Computed values

HSE06 (partly with r2SCAN force constants) + T-matrix and Boltzmann transport predicts that interstitial B in wurtzite AlN in P63mc (charge +1, no free-carrier scattering, 1e20 defects/cm³, averaged over directions) (remark: the same calculation in r2SCAN missed its lab check on dopants that give free carriers; the defect's scattering is probably a little low) has a phonon thermal conductivity degradation (T = 300 K) of 53 % and a thermal resistivity increment ΔW (300 K) of 3.3 m K/kW.
HSE06 (partly with r2SCAN force constants) + T-matrix and Boltzmann transport gives Ir on the Si site (Ir(Si)) in zinc blende carborundum (defects of charge +1 at 1 × 10²⁰ cm⁻³, no scattering by free electrons or holes) (remark: the same calculation in r2SCAN missed its lab check on dopants that give free carriers; the defect's scattering is probably a little low; from a small supercell, whose images affect the defect strongly) a phonon thermal conductivity degradation (T = 300 K) of 67 % and a thermal resistivity increment ΔW (300 K) of 3.8 m K/kW.
r2SCAN + T-matrix and Boltzmann transport predicts that V on C's site in C in Fd-3m (charge +1, V relaxed off the site, no free-carrier scattering, 1e20 defects/cm³) (remark: this method missed its lab check on dopants that give free carriers) has a phonon thermal conductivity degradation (T = 300 K) of 76 % and a thermal resistivity increment ΔW (300 K) of 1.3 m K/kW.
HSE06 (partly with r2SCAN force constants) + T-matrix and Boltzmann transport gives H at an interstitial site (H(i)) in zinc blende indium monoarsenide in F-43m (defects of charge +1 at 1 × 10²⁰ cm⁻³, no scattering by free electrons or holes) (remark: the same calculation in r2SCAN missed its lab check on dopants that give free carriers; the defect's scattering is probably a little low; rough, as an atom is too loosely held to be harmonic) a phonon thermal conductivity degradation (T = 300 K) of 50 % and a thermal resistivity increment ΔW (300 K) of 37 m K/kW.
r2SCAN + T-matrix and Boltzmann transport gives Ir on Si's site in diamond cubic Si in Fd-3m (neutral, 1 unpaired electron, 1e20 defects/cm³) (remark: this method missed its lab check; leaves out scattering by the defect's spin or reorientation; rough, as its electronic state depends on the k-points) a phonon thermal conductivity degradation (T = 300 K) of 72 % and a thermal resistivity increment ΔW (300 K) of 15 m K/kW.
PBEsol (partly with r2SCAN force constants) + T-matrix and Boltzmann transport predicts that Be on the Al site (Be(Al)) in cubic aluminium arsenide (defects of charge -1 at 1 × 10²⁰ cm⁻³, no scattering by free electrons or holes) (remark: the same calculation in r2SCAN missed its lab check on dopants that give free carriers; the defect's scattering is probably a little low) has a phonon thermal conductivity degradation (T = 300 K) of 19 % and a thermal resistivity increment ΔW (300 K) of 3.4 m K/kW.
HSE06 (partly with r2SCAN force constants) + T-matrix and Boltzmann transport gives F on the N site (F(N)) in cubic boron nitride (defects of charge +2 at 1 × 10²⁰ cm⁻³, no scattering by free electrons or holes) (remark: the same calculation in r2SCAN missed its lab check on dopants that give free carriers; the defect's scattering is probably a little low) a phonon thermal conductivity degradation (T = 300 K) of 49 % and a thermal resistivity increment ΔW (300 K) of 1.1 m K/kW.
r2SCAN + T-matrix and Boltzmann transport predicts that H at an interstitial site (H(i)) in wurtzite zinc monoxide in P63mc (defects of charge +1 at 1×10²⁰ cm⁻³, no scattering by free electrons or holes, mean over crystal directions) (remark: this method missed its lab check on dopants that give free carriers; the defect's scattering is probably a little low; rough, as an atom is too loosely held to be harmonic) has a phonon thermal conductivity degradation (T = 300 K) of 41 % and a thermal resistivity increment ΔW (300 K) of 15 m K/kW.
PBEsol (partly with r2SCAN force constants) + T-matrix and Boltzmann transport gives As on the O site (As(O)) in periclase (magnesium monoxide) (neutral charge state, 1 unpaired electron, defect concentration 1 × 10²⁰ cm⁻³) (remark: the same calculation in r2SCAN missed its lab check; leaves out scattering by the defect's spin or reorientation; sensitive to a small gap between the defect's levels) a phonon thermal conductivity degradation (T = 300 K) of 41 % and a thermal resistivity increment ΔW (300 K) of 13 m K/kW.
HSE06 (partly with r2SCAN force constants) + T-matrix and Boltzmann transport gives Nb on the Zn site (Nb(Zn)) in rhombohedral IGZO in R3m (ordered host, defect charge +3, defect density 1E20/cm³, carrier scattering of phonons omitted, direction-averaged) (remark: the same calculation in r2SCAN missed its lab check on dopants that give free carriers; the defect's scattering is probably a little low; the real, disordered material conducts heat much less well; probably a little high, from the phonon mesh) a phonon thermal conductivity degradation (T = 300 K) of 30 % and a thermal resistivity increment ΔW (300 K) of 17 m K/kW.
HSE06 (partly with r2SCAN force constants) + T-matrix and Boltzmann transport predicts that Co on the B site (Co(B)) in zinc blende boron monophosphide in F-43m (1 × 10²⁰ cm⁻³ defects in the +1 charge state, 1 unpaired electron each, excluding scattering by free carriers) (remark: the same calculation in r2SCAN missed its lab check on dopants that give free carriers; leaves out scattering by the defect's spin or reorientation; rough, as its spin state depends on the k-points) has a phonon thermal conductivity degradation (T = 300 K) of 81 % and a thermal resistivity increment ΔW (300 K) of 8.1 m K/kW.
r2SCAN + T-matrix and Boltzmann transport gives Si at an interstitial site (Si(i)) in zinc blende gallium monophosphide in F-43m (defects of charge +2 at 1 × 10²⁰ cm⁻³, no scattering by free electrons or holes) (remark: this method missed its lab check on dopants that give free carriers; the defect's scattering is probably a little low) a phonon thermal conductivity degradation (T = 300 K) of 47 % and a thermal resistivity increment ΔW (300 K) of 8.6 m K/kW.
HSE06 (partly with r2SCAN force constants) + T-matrix and Boltzmann transport gives Ta at an interstitial site (Ta(i)) in cubic boron monoarsenide (defects of charge +1 at 1 × 10²⁰ cm⁻³, no scattering by free electrons or holes) (remark: the same calculation in r2SCAN missed its lab check on dopants that give free carriers; from a small supercell, whose images affect the defect strongly) a phonon thermal conductivity degradation (T = 300 K) of 96 % and a thermal resistivity increment ΔW (300 K) of 15 m K/kW.
PBEsol (partly with r2SCAN force constants) + T-matrix and Boltzmann transport predicts that Ca on the Si site (Ca(Si)) in zinc blende Ge0.5Si0.5 (ordered model, q = -2, Ca relaxed off-site, without phonon–carrier scattering, n_def = 1×10²⁰ cm⁻³) (remark: the same calculation in r2SCAN missed its lab check on dopants that give free carriers; from a small supercell, whose images affect the defect strongly; the real, disordered material conducts heat much less well; rough, as an atom is too loosely held to be harmonic) has a phonon thermal conductivity degradation (T = 300 K) of 73 % and a thermal resistivity increment ΔW (300 K) of 25 m K/kW.
HSE06 (partly with r2SCAN force constants) + T-matrix and Boltzmann transport predicts that Fe at an interstitial site (Fe(i)) in tetragonal rutile tin(IV) oxide (q = +3, S = 5/2, n_def = 1×10²⁰ cm⁻³, without phonon–carrier scattering, orientational average) (remark: the same calculation in r2SCAN missed its lab check on dopants that give free carriers; the defect's scattering is probably a little low; leaves out scattering by the defect's spin or reorientation) has a phonon thermal conductivity degradation (T = 300 K) of 44 % and a thermal resistivity increment ΔW (300 K) of 16 m K/kW.
HSE06 (partly with r2SCAN force constants) + T-matrix and Boltzmann transport gives Zr on Ga's site in β-Ga2O3 in C2/m (octahedral Ga site, charge +1, no free-carrier scattering, 1e20 defects/cm³, averaged over directions) (remark: the same calculation in r2SCAN missed its lab check on dopants that give free carriers; the defect's scattering is probably a little low; probably a little high, from the phonon mesh) a phonon thermal conductivity degradation (T = 300 K) of 10 % and a thermal resistivity increment ΔW (300 K) of 7.2 m K/kW.
PBEsol (partly with r2SCAN force constants) + T-matrix and Boltzmann transport gives C on the O site (C(O)) in corundum (aluminium oxide) (defects of charge -2 at 1×10²⁰ cm⁻³, no scattering by free electrons or holes, mean over crystal directions) (remark: the same calculation in r2SCAN missed its lab check on dopants that give free carriers; the defect's scattering is probably a little low; the change in the bonds probably reaches beyond the atoms calculated) a phonon thermal conductivity degradation (T = 300 K) of 14 % and a thermal resistivity increment ΔW (300 K) of 4.3 m K/kW.
r2SCAN + T-matrix and Boltzmann transport gives In on the Ga site (In(Ga)) in hexagonal gallium mononitride (defect charge q = 0, n_def = 1 × 10^20 cm^-3, orientation-averaged) (remark: this method missed its lab check) a phonon thermal conductivity degradation (T = 300 K) of 39 % and a thermal resistivity increment ΔW (300 K) of 2.6 m K/kW.
HSE06 (partly with r2SCAN force constants) + T-matrix and Boltzmann transport predicts that C on the Ga site (C(Ga)) in cubic gallium monoarsenide (defects of charge +1 at 1 × 10²⁰ cm⁻³, no scattering by free electrons or holes) (remark: the same calculation in r2SCAN missed its lab check on dopants that give free carriers; the defect's scattering is probably a little low) has a phonon thermal conductivity degradation (T = 300 K) of 31 % and a thermal resistivity increment ΔW (300 K) of 9.8 m K/kW.